DFT results

Calculations on VRuB (space group P-62m, no. 189) with DFT (r2SCAN) yield a N(E_F) of 0.46 per eV per atom. Calculations on Y4Mg3Au (space group P4/mmm, no. 123) with DFT (r2SCAN) yield a N(E_F) of 0.73 per eV per atom. With DFT (r2SCAN), we obtain for WCrPt6 (space group P4/mmm, no. 123) a N(E_F) of 0.62 per eV per atom. Calculations on Hf5NbRh4 (space group P4/mmm, no. 123) with DFT (r2SCAN) yield a N(E_F) of 0.72 per eV per atom. With DFT (r2SCAN), we obtain for Sc2Mg5Zn (space group Amm2) a N(E_F) of 0.73 per eV per atom. Calculations on Nb2FeRh5 (space group Pbam, no. 55) with DFT (r2SCAN) yield a N(E_F) of 0.41 per eV per atom. Calculations on BaLaAl2Ge2 (space group P-3m1, no. 164) with DFT (r2SCAN) yield a N(E_F) of 0.40 per eV per atom. With DFT (r2SCAN), we obtain for ordered Ta0.5Nb0.5Fe2 (space group F-43m, no. 216) a N(E_F) of 1.04 per eV per atom. With DFT (r2SCAN), we obtain for Ba4Au5Ge3 (space group Cm, no. 8) a N(E_F) of 0.30 per eV per atom. Calculations on Cu3SeS2 (space group Cmcm, no. 63) with DFT (r2SCAN) yield a N(E_F) of 0.28 per eV per atom. Calculations on Sc2HfZn2 (space group Cmcm, no. 63) with DFT (r2SCAN) yield a N(E_F) of 0.92 per eV per atom. With r²SCAN+rVV10, we obtain for TiTa2Te4Se2 (space group P3m1) a N(E_F) of 0.55 per eV per atom.